{"formula": "Nd5CuBi3", "sg": "P63/mcm", "case": "(11-20) surface", "xc": "r2SCAN+rVV10", "surface energy γ [J m⁻²]": 1.06}
{"formula": "La3GaTe6", "sg": "Cmc21", "case": "(111) facet", "xc": "r2SCAN+rVV10", "surface energy γ [J m⁻²]": 0.55}
{"formula": "Cs2Hf3Se6", "sg": "C2/m", "case": "(001) facet", "xc": "r2SCAN+rVV10", "surface energy γ [J m⁻²]": 0.31}
{"formula": "HfTaNi6", "sg": "P-6m2", "case": "(10-10) facet, spin polarisation off", "xc": "r²SCAN", "surface energy γ [J m⁻²]": 2.38}
{"formula": "Y3Rh", "sg": "Pnma", "case": "(011) facet", "xc": "r²SCAN", "surface energy γ [J m⁻²]": 1.13}
{"formula": "Ag2HgGeSe2S2", "sg": "C2", "case": "(110) surface", "xc": "r2SCAN+rVV10", "surface energy γ [J m⁻²]": 0.43}
{"formula": "YTa3O9", "sg": "P21/m", "case": "(102) facet", "xc": "r2SCAN+rVV10", "surface energy γ [J m⁻²]": 1.27}
{"formula": "Zr8N5", "sg": "P-4m2", "case": "(100) facet", "xc": "r²SCAN", "surface energy γ [J m⁻²]": 1.66}
{"formula": "InSb3S6", "sg": "R3m", "case": "(10-17) surface", "xc": "r2SCAN+rVV10", "surface energy γ [J m⁻²]": 0.39}
{"formula": "MnNiSn", "sg": "F-43m", "case": "(210) facet", "xc": "r²SCAN", "surface energy γ [J m⁻²]": 1.38}
{"formula": "Sn5O6", "sg": "P21/c", "case": "(90-2) facet", "xc": "r2SCAN+rVV10", "surface energy γ [J m⁻²]": 0.70}
{"formula": "La2Rh", "sg": "R-3m", "case": "(0001) surface", "xc": "r²SCAN", "surface energy γ [J m⁻²]": 0.35}
{"formula": "CsAgTe2", "sg": "C2/m", "case": "(001) surface", "xc": "r2SCAN+rVV10", "surface energy γ [J m⁻²]": 0.18}
{"formula": "Cu8In", "sg": "I4/mmm", "case": "(301) facet", "xc": "r²SCAN", "surface energy γ [J m⁻²]": 1.31}
{"formula": "Pb3Te4", "sg": "R-3m", "case": "(11-23) facet", "xc": "r2SCAN+rVV10", "surface energy γ [J m⁻²]": 0.29}
{"formula": "Cs3SCl", "sg": "Pnma", "case": "(121) facet", "xc": "r²SCAN", "surface energy γ [J m⁻²]": 0.17}
{"formula": "AgCN (silver cyanide)", "sg": "R3m", "case": "(10-10) facet", "xc": "r2SCAN+rVV10", "surface energy γ [J m⁻²]": 0.19}
{"formula": "In3AsSe3", "sg": "R3m", "case": "(0001) facet", "xc": "r2SCAN+rVV10", "surface energy γ [J m⁻²]": 0.32}
{"formula": "HgCd2O3", "sg": "C2/m", "case": "(11-1) surface", "xc": "r²SCAN", "surface energy γ [J m⁻²]": 0.78}
{"formula": "LaGaTe2", "sg": "P21/m", "case": "(101) facet", "xc": "r2SCAN+rVV10", "surface energy γ [J m⁻²]": 0.60}
{"formula": "AsHS2", "sg": "Cc", "case": "(010) surface", "xc": "r²SCAN", "surface energy γ [J m⁻²]": 0.07}
{"formula": "Ba3Sn2", "sg": "P43212", "case": "(101) surface", "xc": "r2SCAN+rVV10", "surface energy γ [J m⁻²]": 0.69}
{"formula": "WMoB", "sg": "Fmmm", "case": "(100) facet", "xc": "GGA-PBEsol", "surface energy γ [J m⁻²]": 3.31}
{"formula": "cubic trivanadium silicide", "case": "(111) facet", "xc": "GGA-PBEsol", "surface energy γ [J m⁻²]": 2.85}